Simulation summary

r2SCAN predicts that Ni2P2Tm (I4/mmm) has a density of electronic states g(E) within roughly 0.2 eV on either side of the Fermi level of 0.862 states/eV per atom, a spin polarization around the Fermi energy of -58.74 % and a maximum local spin moment of 1.570 μ_B.
r²SCAN+SOC predicts that the (110) surface of SrAg2Al2 (P4/nmm) (8.8 Å film) has a density of electronic states g(E) within roughly 0.2 eV on either side of the Fermi level of 0.502 states/eV per atom.
r2SCAN predicts that Ir2Rh (110) (I4/mmm) (9.5 Å film) has a density of electronic states g(E) within roughly 0.2 eV on either side of the Fermi level of 1.176 states/eV per atom.
r²SCAN+SOC gives Au2CaSrZn2 (11-20) (P-3m1) (6.8 Å film) (remark: doubtful) a density of electronic states g(E) within roughly 0.2 eV on either side of the Fermi level of 0.615 states/eV per atom.
r2SCAN predicts that a (100)-oriented slab of GeS5Sc5 (about 11 Å thick (on the ordered crystal's own axes), with In for the outermost Sc) has a density of electronic states g(E) within roughly 0.2 eV on either side of the Fermi level of 0.089 states/eV per atom.
r²SCAN+SOC predicts that InPd4Y5 (110) (P4/mmm) (9.9 Å film) (remark: doubtful) has a density of electronic states g(E) within roughly 0.2 eV on either side of the Fermi level of 0.668 states/eV per atom.
HSE06 gives Ag2RuSc3 (110) (P4/mmm) (9.2 Å film) a density of electronic states g(E) within roughly 0.2 eV on either side of the Fermi level of 0.633 states/eV per atom.
mBEEF gives AlC2Nb (11-20) (R-3m) (7.8 Å film) (remark: doubtful) a density of electronic states g(E) within roughly 0.2 eV on either side of the Fermi level of 0.299 states/eV per atom.
HSE06 gives InO4W (Cmmm) a density of electronic states g(E) within roughly 0.2 eV on either side of the Fermi level of 0.104 states/eV per atom.
HSE06 predicts that In2AsSb (C2/m) has a density of electronic states g(E) within roughly 0.2 eV on either side of the Fermi level of 0.464 states/eV per atom.
r2SCAN predicts that CoCrV4 (P4/mmm) has a density of electronic states g(E) within roughly 0.2 eV on either side of the Fermi level of 0.849 states/eV per atom.
vdW-DF-cx predicts that a (110) film of Pd2Au8Ag (about 8 Å thick (on the ordered crystal's own axes), with Cu for the outermost Au) has a density of electronic states g(E) within roughly 0.2 eV on either side of the Fermi level of 0.317 states/eV per atom.